Calculations on RhNb (space group P4/mmm, No. 123) with LDA yield a C13 of 194.7 GPa, a C33 of 424.1 GPa, a C44 of 124.8 GPa, a Poisson's ratio ν_H in the Hill approximation of 0.338, a polycrystalline P-wave velocity of 5.931 km s⁻¹ and a shear sound speed (polycrystalline) of 2.936 km s⁻¹. Calculations on Mo2TaTi (space group P4mm, No. 99) with PBEsol yield a C13 of 141.9 GPa, a C33 of 284.1 GPa, a C44 of 71.57 GPa, a ħω_p (directional average) of 6.586 eV, an unscreened plasma energy in the basal plane of 6.869 eV and a Drude plasma frequency for light polarized along c of 5.979 eV.